First-principles data

Formula; System; Theory; Remark; Stable charge with the Fermi level at the VBM of monoclinic ZrO2 [e]; Stable charge with the Fermi level at the CBM of monoclinic ZrO2 [e]
V_O near the interface of m-ZrO2 (001) over amorphous SiO2; a-SiO2 side, 4.6 Å from interface 2, site with 2 Si nearest neighbors; HSE; "one site in one model; shallow levels aren't counted"; 2; 0.00